Ba2IrAgC in P4/mmm, neutral C vacancy, 30-atom cell by PBEsol -> DOS near E_F (about ±0.4 eV) 0.542 states/eV per atom
ordered Sc2AsSe0.5S0.5 in No. 10, chlorine replacing sulfur (ClS), on 1 of 4 sublattice sites by r2SCAN+SOC -> DOS near E_F (about ±0.4 eV) 0.429 states/eV per atom
Y2Au3Zn4Al in C222, Cu substituting for Au (8-fold site), 1 in 9 by SG4 -> DOS near E_F (about ±0.4 eV) 0.471 states/eV per atom
La8CuSn2 in No. 2, antimony replacing tin (SbSn), on 1 of 6 sublattice sites by BEEF-vdW -> DOS near E_F (about ±0.4 eV) 1.278 states/eV per atom